Calculated properties

PBE+D3(BJ) predicts that W3MoSe8 (Pmm2) (+3.6% uniaxial strain along [010]) (remark: doubtful) has an electron effective mass of 0.75 electron masses.

DFT (r2SCAN) predicts that tetragonal tungsten trioxide (WO3) (P4/nmm, tetragonal) (-1.5% biaxial strain in the (100) plane) has an energy relative to the unstrained cell of 4.938 meV/atom and a mean in-plane stress, positive in tension of -3.891 GPa.